First-principles data

Q: What does r²SCAN give for NaTlSe2 [I4/mcm]?
A: The mean electron mass is 0.36 electron masses.

Task: estimate the optB86b-vdW result for orthorhombic Rb2SnO3 [Cmc21, orthorhombic].
Answer: density 4.88 g/cm³ and energy above competing phases -43 meV/atom

Q: What does r2SCAN, for the best-conducting or the mean polarisation give for orthorhombic KCaRh4As4 [Cmmm, orthorhombic] (remark: above a zero of ε1 at 1.23 eV that is too damped to count)?
A: The energy of the lowest plasmon for the best-conducting or the mean polarisation is 15.23 eV.

Q: What does r²SCAN give for rhombohedral YInSe2 [R-3m, rhombohedral]?
A: The calculated Kane energy of the transition across the least direct gap is 0.03 eV and the calculated height of the onset of absorption above the band gap is 0.95 eV.

Q: What does r2SCAN+D3 give for BaOsN [P4/mmm]?
A: The density is 8.80 g/cm³, the energy above competing phases is 320 meV/atom and the states at Fermi level is 0.42 per eV per atom.

Task: estimate the r2SCAN, of the electrons alone, at long wavelengths result for orthorhombic K3SbS4.
Answer: refractive index 1.897 and birefringence 0.017

Task: estimate the r²SCAN result for orthorhombic KCu2S2 [Imm2, orthorhombic].
Answer: net moment 0.00 μB per atom

Q: What does r2SCAN with independent particles and HSE06's gap, at long wavelengths give for layered trirutile LiNbMoO6?
A: The long-wave birefringence by independent particles is 0.083 and the long-wave refractive index by independent particles is 2.32.

Task: estimate the r²SCAN result for tetragonal Sc2Ni4Pd2B [P4/mmm, tetragonal].
Answer: share of sunlight that a flat surface absorbs 41 %, plasmonic quality −ε1/ε2 at 633 nm 0.01, reflectance at 633 nm 59 % and transmittance of daylight through a film 10 nm thick 19 %

Q: What does r2SCAN, from the optical spectrum give for SrMg2 [Fd-3m]?
A: The plasma energy of the free electrons is 4.45 eV.

Q: What does r²SCAN give for monoclinic BaBe2(PO4)2 [C2/c, monoclinic]?
A: The electronic permittivity is 2.52, the lowest optical vibration at Γ is 54 cm⁻¹ and the highest vibration at Γ, with the longitudinal shift is 1358 cm⁻¹.

Task: estimate the r²SCAN result for ScHfOsIr [F-43m].
Answer: resistivity at 300 K of a square wire 8 nm wide in r2SCAN 69.4 μΩ cm